Within DFT-r2SCAN, interstitial O near SiO2 on the (0001) and (000-1) faces of 4H-SiC (2.2 Å into the 4H-SiC from interface 2, the C face, (000-1), of 4H-SiC against SiO2, bonded to 3 Si at charge +2, bonded to 1 C + 2 Si at charge -2) (remark: one site in one model; shallow levels aren't counted; includes a wider rearrangement of the stack; involves a charge that breaks a bond of the interface's own; the defect moves or rebonds away from this site; its depth differs with its charge) is found to have an equilibrium defect charge at EF − EV = 0, referenced to the 4H-SiC valence band of 2 e and an equilibrium defect charge with EF aligned to the bottom of the conduction band of 4H-SiC of -2 e.